Simulation summary

Q: What does RPBE on r²SCAN+rVV10 geometries give for Cu adatom on free-standing 1H-MoTe2 monolayer with a Mo monovacancy (remark: the same calculation in r2SCAN+rVV10 missed its lab check)?
A: The binding strength at the deepest site, measured from the isolated atom (positive if bound) is 3.45 eV and the energy at the most stable site relative to an adatom on the pristine sheet is -2.69 eV.

Q: What does r²SCAN give for the Ru_Al-H_i pair in cubic aluminum (Al) (Fm-3m, no. 225) (separated by 1.68 Å, 4 host atoms adjacent to both, 5 Al around H, 108-site supercell) (remark: not checked against measurements)?
A: The pair binding energy (positive when binding is favorable) is -0.052 eV.

Q: What does PBEsol on rescaled r²SCAN geometries give for the interstitial O-O pair in cubic copper (Cu) (Fm-3m, no. 225) (supercell: 108 sites, separation: 2.54 Å, shared host neighbors: 2, Cu neighbors of each O: 6) (remark: not checked against measurements)?
A: The pair binding energy (positive when binding is favorable) is 0.316 eV.

Q: What does RPBE on rev-vdW-DF2 geometries give for single Mo adatom on a free-standing pristine 1H-TaS2 monolayer (remark: the same calculation in r2SCAN+rVV10 missed its lab check)?
A: The binding strength at the deepest site, measured from the isolated atom (positive if bound) is 4.01 eV and the transition-state energy for penetration relative to the free atom is -1.71 eV.

Task: estimate the r²SCAN+rVV10 result for one K atom on free-standing monolayer 1T-PtSe2 with one Pt vacancy (remark: this method missed its lab check; a much deeper state that heals the lattice may be missing).
Answer: binding strength at the deepest site, measured from the isolated atom (positive if bound) 2.98 eV, lowest-energy-site energy with respect to bulk potassium -2.06 eV and energy at the most stable site relative to an adatom on the pristine sheet -0.95 eV

Task: estimate the r²SCAN+rVV10 result for single Ga adatom on a free-standing pristine 1H-WS2 monolayer (remark: this method missed its lab check).
Answer: binding strength at the deepest site, measured from the isolated atom (positive if bound) 0.96 eV, transition-state energy for penetration relative to the free atom 4.65 eV, lowest-energy-site energy with respect to bulk gallium 2.07 eV and energy relative to bulk Ga at the transition state for passing through 7.68 eV

Q: What does HSE06+rVV10 on r²SCAN+rVV10 geometries give for 1T-TiS2 monolayer, free-standing, with adjacent upper-face and lower-face S vacancies at minimum separation and one Sb atom (remark: the same calculation in r2SCAN+rVV10 missed its lab check; includes a lasting relaxation of the sheet; the empty opening is metastable)?
A: The binding strength at the deepest site, measured from the isolated atom (positive if bound) is 2.61 eV, the transition-state energy for penetration relative to the free atom is -1.51 eV, the energy at the most stable site relative to an adatom on the pristine sheet is -1.33 eV and the energy of the penetration transition state referenced to the adatom on the pristine sheet is -0.24 eV.

Q: What does RPBE on r²SCAN+rVV10 geometries give for single Zn adatom on suspended monolayer 1H (trigonal prismatic) MoS2 with one Mo site occupied by Nb (remark: the same calculation in r2SCAN+rVV10 missed its lab check)?
A: The binding strength at the deepest site, measured from the isolated atom (positive if bound) is 0.12 eV, the transition-state energy for penetration relative to the free atom is 5.41 eV, the energy at the most stable site relative to an adatom on the pristine sheet is -0.28 eV and the energy of the penetration transition state referenced to the adatom on the pristine sheet is 5.26 eV.

Task: estimate the HSE06+rVV10 on r²SCAN+rVV10 geometries result for Ni adatom on free-standing graphene with a divacancy (remark: the same calculation in r2SCAN+rVV10 missed its lab check).
Answer: binding strength at the deepest site, measured from the isolated atom (positive if bound) 5.70 eV and energy at the most stable site relative to an adatom on the pristine sheet -5.13 eV

Task: estimate the r²SCAN+rVV10 result for lone chromium adatom on suspended monolayer 1H-MoS2 with one oxygen dopant replacing an S atom of the upper face (remark: this method missed its lab check).
Answer: binding strength at the deepest site, measured from the isolated atom (positive if bound) 1.53 eV, lowest-energy-site energy with respect to bulk chromium 2.22 eV and energy at the most stable site relative to an adatom on the pristine sheet -0.16 eV

Task: estimate the RPBE on r²SCAN+rVV10 geometries result for a lone lithium (Li) atom on free-standing pristine graphene, lattice stretched 6% in both in-plane directions (remark: the same calculation in r2SCAN+rVV10 missed its lab check).
Answer: binding strength at the deepest site, measured from the isolated atom (positive if bound) 1.57 eV and transition-state energy for penetration relative to the free atom 3.60 eV

Q: What does RPBE on r²SCAN+rVV10 geometries give for Fe adatom on free-standing 1H-MoS2 monolayer with a Mo monovacancy (remark: the same calculation in r2SCAN+rVV10 missed its lab check)?
A: The binding strength at the deepest site, measured from the isolated atom (positive if bound) is 8.20 eV and the energy at the most stable site relative to an adatom on the pristine sheet is -6.63 eV.